According to ωB97M-V/SMD//B3LYP-D4 with no outer waters, the [Ge(C2H3NO2)(OH)4]²⁻ dianion in the aqueous phase (octahedral, singlet, ligand bound by 1 O on N and 1 carbonyl O; ligand, in any protonation state: acetohydroxamate) has an intrinsic atomic orbital (IAO) charge of the Ge atom of 1.61 e, an intrinsic atomic orbital charge on the acetohydroxamate ligand of -1.26 e, an IAO group charge averaged over the hydroxide ligands of -0.59 e and a most positive H atomic charge (IAO) of 0.379 e.